Computed values

1. vacant Si site near the interface of SiO2 on 4H-SiC(11-20), 0.7 Å into the 4H-SiC from interface 1, at a site bonded to 3 C + 1 O: hybrid DFT (HSE06) (remark: one site in one model) net spin moment (charge state -4) 0.00 μB, shortest distance across the vacancy, O-C (charge state -4) 2.80 Å
2. V_O with added H near the a-HfO2/a-SiO2 interface (model 2), 0.3 Å into the amorphous HfO2 from interface 1: hybrid DFT (HSE06) (remark: one site in one model; the passivant doesn't stay bonded at the defect) net spin moment (charge state +3) 0.00 μB, length of the H atom's shortest bond, to O (charge state +3) 0.979 Å, intrinsic atomic orbital (IAO) charge of the H atom (charge state +3) 0.39 e